First-principles data

We ran BEEF-vdW on Al_In in InNi2U2 in P4/mbm (1 in 6) (remark: doubtful: it includes the strain energy of another functional's geometry) and found that its substitution energy is -0.42 eV. We ran HISS on NiAsO4 in I41md (remark: doubtful) and found that its mean electron effective mass is 1.88 electron masses. We ran hybrid DFT (HSE06) on In8As7Sb in I-42m and found that its calculated widest gap near the Fermi level is 0.299 eV and its calculated gap between filled and empty levels is 0.299 eV. When CuAgW in I4mm is calculated with DFT (PBEsol), the elastic Debye temperature is 305.6 K. We ran hybrid DFT (HSE06) on O_N in WCa3N3 in P63/m (1 in 12) and found that its density of states within about 0.4 eV of the Fermi level is 0.306 states/eV per atom. We ran DFT (PBEsol) on the (11-20) surface of CsYCdBr6 in P312 (3.6 Å film) and found that its calculated band gap is 3.58 eV. When PdCu3Ta6 in Amm2 is calculated with PET-MAD-S 1.6 (machine-learned potential), the transverse speed of sound in a polycrystal is 1.875 km/s and the elastic Debye temperature is 250.4 K. We ran AM05 on a HfCaO3(11-20) slab in R-3 (11.0 Å film) (remark: doubtful: it includes the strain energy of another functional's geometry) and found that its surface energy is 1.26 J/m². We ran DFT (r2SCAN) on Ni2Co2Ti3ZrGe4 in Pm and found that its formation energy is -0.64 eV per atom. We ran DFT (PBEsol) on HfNb2MoC4 in C2/m and found that its density of states within about 0.2 eV of the Fermi level is 0.417 states/eV per atom. We ran HISS on NbTaN2 in P321 and found that its density of states within about 0.4 eV of the Fermi level is 0.075 states/eV per atom. When a (001) film of Rh2B (about 8 Å thick, with Au for the outermost Rh) is calculated with DFT (PBEsol), the density of states within about 0.2 eV of the Fermi level is 0.526 states/eV per atom. When Cd substituting for Ge in Zr3GeO8 in I-42m (1 in 4) is calculated with DFT (r2SCAN), the lattice constant a is 5.051 Å, the lattice constant c is 10.51 Å, the mean distance from the doped site to its 4 nearest neighbours is 2.103 Å and the change in volume per atom is 1.590 %. When the (010) surface of Fe4Ni5 in Immm (17.6 Å film) is calculated with DFT (PBEsol) (remark: doubtful: a label or description may not fit the structure that was computed), the surface energy is 2.85 J/m². When Ag_Au (site 3 of 4) in Ga3Au4Sb3 in P3m1 (1 in 12) is calculated with r²SCAN+SOC, the density of states within about 0.4 eV of the Fermi level is 0.352 states/eV per atom. We ran r²SCAN+rVV10+SOC on V_Cu^{0} (4-fold site) in Cu3MgBa2As4 in P-4m2 (30-atom cell) and found that its density of states within about 0.4 eV of the Fermi level is 0.313 states/eV per atom. When V_Pt^{0} in Pd4PtNb in Cmmm (36-atom cell, from the pure elements) is calculated with r²SCAN+D3(BJ)-ATM (remark: doubtful: it includes the strain energy of another functional's geometry), the formation energy is 1.98 eV. We ran DFT (r2SCAN) on Sb_Bi in PdBi2 in Fm-3m (1 in 16) and found that its lattice constant a is 6.794 Å, its mean distance from the doped site to its 4 nearest neighbours is 2.868 Å and its change in volume per atom is -0.572 %. When the (110) surface of Ca2LaY in P4mm (7.9 Å film) is calculated with HSE12s+SOC, the calculated band gap is 0.00 eV. We ran DFT (r2SCAN) on a WNb(1 1 0) slab in P4/nmm (11.2 Å film) and found that its mean distance to the nearest neighbour is 2.705 Å, its distance between the film's outermost nuclei is 9.644 Å and its shortest distance between two atoms is 2.612 Å. When a (110) film of Ti2WRh (about 9 Å thick) is calculated with DFT (PBEsol), the lattice constant a is 4.371 Å, the lattice constant b is 6.256 Å, the mean distance to the nearest neighbour is 2.616 Å and the height between the outermost atoms is 6.490 Å. When Mo_Zr (site 3 of 3) in Zr5HfN5 in P-1 (1 in 15) is calculated with DFT (PBEsol), the density of states within about 0.4 eV of the Fermi level is 0.384 states/eV per atom. When NbSn2S5Se in P1 is calculated with DFT (r2SCAN), the density of states within about 0.4 eV of the Fermi level is 0.240 states/eV per atom. When an Au2RbPSe4(0 1 0) slab in I222 (12.0 Å film) is calculated with hybrid DFT (HSE06), the electron affinity is 3.21 eV.